Calculated properties

Compound  Symmetry  System  Functional  Remark  Result  experiment
LiAsF₆  R3̄  point defect Sb_As, 1 in 4  r2SCAN  -  lattice parameter a 4.926 angstrom; unit cell dimension c 13.21 angstrom; avg. dopant–NN distance (6 neighbors) 1.890 angstrom; per-atom volume change ΔV/V_0 3.125 %  -
GaSc₄YN₆  P2/m  point defect O_N (site 2 of 4), 1 in 12  revPBE  doubtful: it includes the strain energy of another functional's geometry  energy of substitution -3.17 eV  -
(101̄0) 2H-ZnS surface  -  13.1 Å film  PBEsol  -  average distance from each atom to its closest neighbor 2.279 angstrom; film thickness (nucleus to nucleus) 11.26 angstrom; minimum interatomic distance 2.197 angstrom  -
Ca4P2O  I4/mmm  (100) surface, 4.5 Å film  PBE+D4  -  CBM depth below vacuum 1.80 eV  -
β-ZrSi  Cmcm  -  MACE-MPA-0 (machine-learned potential)  -  enthalpy of formation -0.94 eV per atom  ZrSi (B27, Pnma): formation enthalpy -35.3 kcal/mol (298 K)
(1 0 0) tetragonal rutile VO₂ surface  -  4.5 Å film  r2SCAN  doubtful: it includes the strain energy of another functional's geometry  γ_surf 0.89 J/m²  -
α-LiGaO2  R-3m  (11-20) surface, 5.8 Å film  PBEsol  -  CBM depth below vacuum 3.49 eV  -
Zn₂SO  P4̄m2  -  PBE  -  Debye temperature Θ_D from the average sound velocity 366.1 K  -
ordered W₀.₅Mo₀.₅SeTe  P6̄m2  point defect Mo_W×, under -0.75% of biaxial strain in the (0001) plane (on the ordered crystal's own axes), 24-atom cell, from the pure elements  rev-vdW-DF2  -  formation enthalpy -0.62 eV  -
NbW  Pm-3m  -  PBE  -  ρ_calc 13.58 g/cc; average distance from each atom to its closest neighbor 2.801 angstrom; avg. distance from Nb to its 8 NNs 2.801 angstrom; avg. distance from W to its 8 NNs 2.801 angstrom  -
(1 1 0) ordered Mg₀.₅Zn₀.₅O surface  P4/mmm  8.6 Å film  PBE0@PBE  doubtful: the step to a band edge, which was taken from another method's bands, may not hold here  calculated bandgap energy 3.62 eV  Mg0.5Zn0.5O (alloy): band gap 4.5 eV (film, metastable solid solution)
(1 0 0) AlIn₂N₃ surface  Cmc2₁  15.3 Å film  PW91  -  CBM depth below vacuum 4.15 eV  -
TaS2  R-3m  sheet, 2 layers  LDA  -  density of states within about 0.2 eV of the Fermi energy 0.495 states/eV per atom  -
SnSi7  P-43m  B substituting for Si (next to 4 Si), 1 in 28  r2SCAN+rVV10+SOC  doubtful: it includes the strain energy of another functional's geometry  energy of substitution 0.78 eV  -
Ga₃PAs₂  P3m1  -  LDA  -  V/N 21.6 Å3/atom  -
ordered Ba₂MgInSi₁.₅Ge₀.₅  Fmm2  point defect Va_In×, 24-atom cell, from the pure elements  r2SCAN  -  formation enthalpy 1.68 eV  -
orthorhombic GeS  -  2D form, 1 layer  rev-vdW-DF2  -  enthalpy of formation -0.25 eV per atom  -
(1 1 0) Al₂CuIr surface  P4/mmm  10.5 Å film  PBEsol  -  γ_surf 1.61 J/m²  -
TaYO₄  P2₁  point defect Ta_Y×, 24-atom cell  PBE  -  calculated widest DOS gap near the Fermi level E_F 3.438 eV; calculated HOMO-LUMO gap 0.058 eV  TaYO4 (phase not stated): optical gap 5.1 eV (undoped, absorption and luminescence spectra)
beta-HfNBr  -  2D form, 1 layer  r2SCAN+rVV10  -  ionization energy 6.56 eV  -
SrTe  -  (110) film, about 9 Å thick, with Pb for the outermost Sr  PBEsol  -  calculated minimum vertical band gap 0.966 eV  -
IrO2  P42/mnm  Cl substituting for O, 1 in 16  LDA  -  density of states within about 0.4 eV of the Fermi energy 0.479 states/eV per atom  -
(101̄0) Al₃In₃P₃Sb₂As surface  P31m  12.6 Å film  RPBE+D3  -  calculated bandgap energy 0.71 eV  -
Pt₃CaO₄  Pm3̄n  -  r2SCAN  -  density of states within about 0.4 eV of the Fermi energy 0.187 states/eV per atom  -
ordered Cd₀.₆Hg₀.₄Se₀.₄Te₀.₆  Cm  point defect Va_Se× (next to 1 Cd and 3 Hg), 30-atom cell, from the pure elements  PBE+D4  -  formation enthalpy 1.35 eV  -
ordered Ta₀.₇₅Nb₀.₂₅NO  Cm  -  MACE-MPA-0 (machine-learned potential)  -  bulk modulus 199 GPa  -
(1 1 0) KH surface  Fm3̄m  7.9 Å film  HSE06  -  calculated minimum vertical band gap 3.700 eV  -
Sb₂STe₂  R3m  2D form, 3 layers  PBE+D3(BJ)  -  cleavage energy E_cl 0.58 J/m²  -
GeSb₂Se₄  R3m  2D form, 2 layers  rev-vdW-DF2  doubtful  workfunction 5.80 eV  -
Mo6GaSb  Pm-3  neutral Mo-on-Ga antisite, 32-atom cell, from the pure elements  PW91  doubtful: it includes the strain energy of another functional's geometry  formation enthalpy 1.49 eV  -
(1 0 0) D022 Al₃Ta surface  I4/mmm  5.8 Å film  PBE  -  γ_surf 1.99 J/m²  -
Cu  -  (0001)-oriented film, about 14 Å thick, with Ag for the outermost Cu  LDA  doubtful  workfunction 4.99 eV  -